Calculated properties

DFT-PBEsol predicts that the band of the scissor of NH2 bonded to Ru and Si (one mode per cell) at the reacting site after the step Ru(dmbd)(CO)3 → Ru(dmbd)(CO)2* + CO (dmbd = 2,3-dimethylbutadiene) on NH$_{2}$/NH-terminated β-Si$_{3}$N$_{4}$(0001) (6.0 NH$_{2}$ nm⁻², 6.0 NH nm⁻²) (1.5 nm² supercell) (remark: such values missed their lab check in r2SCAN+rVV10; the product may have lower forms) has a wave number (harmonic) of 1523 cm-1. r2SCAN+rVV10 gives the band of the torsion of OH bonded to Si (mixed with the Hf-C stretch of CH3 bonded to Hf; one mode per cell) at the reacting site after the step O-H* + Hf(MeCp)2Me(OMe) → O-Hf(MeCp)2Me* + MeOH on α-cristobalite SiO$_{2}$(101) surface with 4.9 single silanol groups per nm² (1.6 nm² supercell) (remark: such values missed their lab check in r2SCAN+rVV10; the product may have lower forms) a wave number (harmonic) of 492 cm-1. DFT-PBEsol gives the band of the Ga-Cl stretch of Cl bonded to Ga (one mode per cell) at the reacting site after the step MoO2Cl2 → MoO2Cl* + Cl* on bare GaN(10$\bar{1}$0) surface (1.0 nm² supercell) (remark: the product may have lower forms) a wave number (harmonic) of 393 cm-1. r2SCAN+rVV10 predicts that the band of the antisymmetric deformation of CH3 bonded to Si (the lower in wavenumber of 2 such; 5 modes per cell) at the reacting site after the step SiMe3Cl → SiMe3* + Cl* on (0001)-oriented α-Al$_{2}$O$_{3}$ with a bare surface (1.4 nm² supercell) (remark: such values missed their lab check in r2SCAN+rVV10; other bonds also changed, which the equation doesn't show; the product may have lower forms) has an intensity-weighted harmonic frequency ΣI_iω_i/ΣI_i of 1435 cm-1 and a harmonic vibrational frequency upon H-to-D isotopic substitution of 1036 cm-1. r2SCAN+rVV10 predicts that the band of the rock of CH3 bonded to N (mixed with the antisymmetric deformation of CH3 bonded to N; the highest in wavenumber of 3 such; one mode per cell) at the reacting site after the step Si-H* + Mo(NtBu)2(NMe2)2 → Si-Mo(NtBu)2(NMe2)* + HNMe2 on Si(100)-(2×1)-H phase with all dimers doubly occupied as H–Si–Si–H (1.2 nm² supercell) (remark: the product may have lower forms) has a wave number (harmonic) of 1269 cm-1. DFT-PBEsol predicts that the band of the antisymmetric Ru-C stretch of CH bonded to two C and Ru (mixed with the skeletal bend at C bonded to three C and Ru; skeletal bend at CH bonded to two C and Ru; the lower in wavenumber of 2 such; one mode per cell) at the reacting site after the step Ru(EtCp)2 → C14H17Ru* + H* (Ru(EtCp)2 dissociates at a C-H bond of an ethyl's CH3) on (2×2)-O/Ir(111), 0.25 ML in fcc hollow sites (1.0 nm² supercell) (remark: such values missed their lab check in r2SCAN+rVV10; the product may have lower forms) has a wave number (harmonic) of 406 cm-1. DFT (r2SCAN) predicts that the F$_\text{O}$-N$_\text{O}$ complex in rutile germanium oxide (P4$_{2}$/mnm, no. 136) (charge 0, C2v symmetry, local vibrational mode: the highest of 2) (remark: its lab check passed, but had no case like this; may lie within the host's longitudinal optical band) has a wave number within the harmonic approximation of 915 cm-1 and a ν̃_harm (¹⁴N → ¹⁵N at the defect's N) of 890 cm-1. r2SCAN+rVV10 gives the band of the Hf-O stretch of OH bonded to Hf (mixed with the torsion of OH bonded to Hf; one mode per cell) at the reacting site before the step O-H* + AlEt3 → O-AlEt2* + C2H6 on hydroxylated monoclinic HfO2(-111), with 2.3 terminal OH and 2.3 bridging OH per nm² (1.3 nm² cell) (remark: such values missed their lab check in r2SCAN+rVV10) a wave number (harmonic) of 539 cm-1. r2SCAN+rVV10 gives the band of the Si-O stretch of O bonded to Si and two Y (one mode per cell) at the reacting site after the step O-H* + SiMe3(NMe2) → O-SiMe3* + HNMe2 on hydroxylated (111) facet of bixbyite-structured Y$_{2}$O$_{3}$ with 3.1 bridged OH groups/nm² (1.9 nm² supercell) (remark: such values missed their lab check in r2SCAN+rVV10; the product may have lower forms) a wave number (harmonic) of 954 cm-1 and a harmonic vibrational frequency upon H-to-D isotopic substitution of 937 cm-1. HSE06 at r2SCAN's lattice gives a vacancy of Al next to interstitial H in wurtzite AlN (P63mc) (charge -1, C1 but nearly Cs symmetry, local vibrational mode: the highest of 3, mainly a stretch of N-H) a wave number within the harmonic approximation of 3311 cm-1. DFT-PBEsol gives the band of the rock of NH2 bonded to two Ru (2 modes per cell) at the reacting site after the step N2H4 → NH2* + NH2* (N2H4 dissociates at its N-N bond) on clean (0001) surface of ruthenium (1.0 nm² supercell) (remark: such values missed their lab check in r2SCAN+rVV10; the product may have lower forms) an intensity-weighted harmonic frequency ΣI_iω_i/ΣI_i of 618 cm-1. RPBE at r2SCAN's lattice gives the Hf$_\text{Al}$-H$_\text{i}$ complex in rhombohedral lanthanum aluminum oxide (R$\bar{3}$c, no. 167) (charge +1, C1 symmetry, local vibrational mode: the 3rd highest of 4) (remark: its lab check passed, but had no case like this; may depend on the cell's size and k-points) a wave number within the harmonic approximation of 843 cm-1.